Task: estimate the PBE result for AlGaNAs (space group P3m1, No. 156) (-1% equibiaxial strain in (0001)).
Answer: density of electronic states g(E) within roughly 0.2 eV on either side of the Fermi level 0.139 states/eV per atom, E_strained − E_unstrained 1.683 meV per atom and average of the two in-plane principal stresses (tension taken as positive) -1.675 GPa

Q: What does r2SCAN give for Mo?
A: The density of electronic states g(E) within roughly 0.2 eV on either side of the Fermi level is 0.564 states/eV per atom, the Fermi velocity averaged over the Fermi surface is 8.337 10⁵ m/s, the G_Hill is 126.9 GPa, the VRH Young's modulus is 329.5 GPa, the C11 is 493.4 GPa and the C12 is 162.2 GPa.
As measured, Mo (Im-3m) has a shear modulus of 117 GPa (297 K), a Young's modulus of 324 GPa (bcc, 298 K), a C11 of 463 GPa (single crystal, 293 K) and a C12 of 176 GPa (single crystal, 293 K, ultrasonic).

Q: What does PBE give for VTiSi4 (space group F222, No. 22) (+2% (100) biaxial strain, out-of-plane dimension fixed)?
A: The density of electronic states g(E) within roughly 0.2 eV on either side of the Fermi level is 0.377 states/eV per atom, the E_strained − E_unstrained is 13.49 meV per atom and the average of the two in-plane principal stresses (tension taken as positive) is 7.347 GPa.

Q: What does r2SCAN give for RuHfPb2O6 (space group I4mm, No. 107)?
A: The density of electronic states g(E) within roughly 0.2 eV on either side of the Fermi level is 0.272 states/eV per atom, the near-E_F spin polarization is -100 % and the max. atomic spin moment m_s is 1.426 μB.

Q: What does PBE give for B2 AlPt?
A: The density of electronic states g(E) within roughly 0.2 eV on either side of the Fermi level is 0.340 states/eV per atom.

Q: What does PBEsol give for GeSiCSn (space group Pmm2, No. 25)?
A: The density of electronic states g(E) within roughly 0.2 eV on either side of the Fermi level is 0.267 states/eV per atom and the Fermi velocity averaged over the Fermi surface is 8.362 10⁵ m/s.

Task: estimate the PBEsol result for PdNi2Co (space group Cmmm, No. 65).
Answer: density of electronic states g(E) within roughly 0.2 eV on either side of the Fermi level 1.419 states/eV per atom, Fermi velocity averaged over the Fermi surface 2.365 10⁵ m/s, near-E_F spin polarization -77.36 % and max. atomic spin moment m_s 1.949 μB

Q: What does PBEsol give for ordered Ge0.2Si0.8C (space group R3m, No. 160) (pressurized to 5 GPa)?
A: The density of electronic states g(E) within roughly 0.2 eV on either side of the Fermi level is 0.180 states/eV per atom.